DFT results

r²SCAN run on Cl₃CsGa (010) [P1̄], 13.3 Å thick finished: ionization energy = 6.13 eV
TASK run on CdCl₂OPb (010) [P2₁/c], 12.1 Å thick finished: ionization energy = 7.42 eV
GGA-PBEsol run on tin niobate (001) [C2/c], 11.1 Å thick finished: ionization energy = 6.78 eV
mBEEF run on AsBiSe (110) [Pnma], 7.0 Å thick finished: ionization energy = 5.01 eV
r²SCAN run on AuBiSr (110) [F4̄3m], 5.0 Å thick finished: ionization energy = 3.01 eV
PBEsol+D3(BJ) run on As₂BaCdSr (010) [Cmc2₁], 8.7 Å thick finished: ionization energy = 2.26 eV
rVV10 run on SbP [R3m], sheet, 1 layer (remark: doubtful) finished: ionization energy = 5.31 eV
r²SCAN run on AsIn₂N (110) [Pmc2₁], 10.1 Å thick finished: ionization energy = 5.19 eV
HSE06 run on ordered Cd₀.₂₅Zn₀.₇₅O (100) [I4̄2m], 11.7 Å thick finished: ionization energy = 7.20 eV
rMGGAC run on AgBr₂I (100) [C2/m], 3.7 Å thick finished: ionization energy = 5.89 eV
GGA-PBEsol run on SrYAgSTe2 [Cmcm], (010) surface, 7.1 Å film finished: ionization energy = 3.67 eV
HSE06 run on ordered CsCl₀.₇₅Br₀.₂₅ (100) [I4/mmm], 3.5 Å thick finished: ionization energy = 6.22 eV
HSE06 run on arsenic dioxide, Br incorporated on the O sublattice (Br_O) (site 1 of 3) in a sheet, 1/16 substitution (remark: doubtful) finished: ionization energy = 7.19 eV
r²SCAN run on Cl₄CsCu₂Tl (010) [I222], 7.9 Å thick finished: ionization energy = 5.68 eV
HSEsol run on B₂CS (110) [I4̄2d], 10.2 Å thick finished: ionization energy = 5.69 eV
HSE06 run on ordered Zr₀.₅Ti₀.₅O₂ (100) [P4̄2₁m], 9.4 Å thick finished: ionization energy = 8.56 eV